Calculated properties

Calculations on HgTh(AsO4)2 [I-4m2] with r2SCAN with spin-orbit coupling yield a Rashba coupling strength α_R at the bottom of the conduction band in r2SCAN of 0.01 eV Å and a r2SCAN VBM valley splitting of 0.000 meV. Calculations on Ca3AsBr3 [Pm-3m] with r2SCAN with spin-orbit coupling yield a Rashba coupling strength α_R at the bottom of the conduction band in r2SCAN of 0.00 eV Å and a r2SCAN VBM valley splitting of 0.000 meV. With r2SCAN with spin-orbit coupling, we obtain for CdAl2PoTe3 [Cm] a Rashba coupling strength α_R at the bottom of the conduction band in r2SCAN of 0.98 eV Å, a proportion of conduction band edge spin polarization along one axis, r2SCAN meta-GGA of 90 %, an overall proportion of CBM spin polarization along one axis from r2SCAN of 90 % and a r2SCAN VBM valley splitting of 0.000 meV.